Simulation summary

Q: What does r2SCAN give for O3-type NaCrS2 (R-3m)?
A: The shear modulus μ is 43 GPa and the elastic modulus is 107 GPa.

Task: estimate the r2SCAN result for monoclinic Ca2Ir2Si (C2/c, #15).
Answer: shear modulus μ 44 GPa and elastic modulus 115 GPa

Task: estimate the r2SCAN result for Pd2Au2PbSb3 (Imm2).
Answer: shear modulus μ 24 GPa and elastic modulus 66 GPa

Task: estimate the r2SCAN result for tetragonal Co2CuBe3 (P4/mmm, #123) (NM calculation).
Answer: shear modulus μ 126 GPa and elastic modulus 309 GPa

Task: estimate the r2SCAN result for CaB2O4 (C2/c).
Answer: shear modulus μ 40 GPa and elastic modulus 104 GPa

Task: estimate the r2SCAN result for La2Cu2Br (P-6m2) (no spin).
Answer: shear modulus μ 13 GPa and elastic modulus 37 GPa